Simulation summary

TaNb2VO10 [Pm], at 6 GPa by PBEsol0 => computed E_g (direct) 3.472 eV
Pb3Hg3Sb2WO14 [P321, no. 150] by HSE06@PBE => computed E_g (direct) 3.127 eV
Tl3Br2I [P-6m2, no. 187], +0.5% uniaxial strain along [0001] by DFT-PBE => computed E_g (direct) 1.740 eV
rocksalt NaF by GW (G0W0 from LDA) => computed E_g (direct) 10.73 eV; vs measured: band gap = 11.5 eV